Simulation summary

crystal & case & theory & remark & result \\
\hline
adlayer of MoCp on Si-terminated hexagonal MoSi2(10-11) & surface cell area 1.78 nm² & RPBE//rev-vdW-DF2 & not checked against measurements & adsorbate formation energy averaged over the layer, 0.6 nm⁻², with chemical potentials set by Mo(s), CH$_{4}$(g) and H$_{2}$(g) 5.42 eV; adsorbate formation energy averaged over the layer, 1.1 nm⁻², with chemical potentials set by Mo(s), CH$_{4}$(g) and H$_{2}$(g) 5.50 eV; adsorbate formation energy averaged over the layer, 1.7 nm⁻², with chemical potentials set by Mo(s), CH$_{4}$(g) and H$_{2}$(g) 5.60 eV \\
GaN & Tc at the Ga position, net spin 2 μB at charge +2 and 1 μB at charge +1 & DFT (r2SCAN) & such values missed their lab check & structural relaxation energy of the q = +2 state from the atomic positions of the q = +1 state 0.48 eV; Huang–Rhys S of the final charge state +2 after a vertical transition at the geometry of charge state +1 10; energy of the effective phonon mode at charge +2, 1D configuration coordinate for the +2/+1 transition 39 meV; structural relaxation energy of the q = +1 state from the atomic positions of the q = +2 state 0.47 eV; Huang–Rhys S of the final charge state +1 after a vertical transition at the geometry of charge state +2 10; energy of the effective phonon mode at charge +1, 1D configuration coordinate for the +2/+1 transition 38 meV \\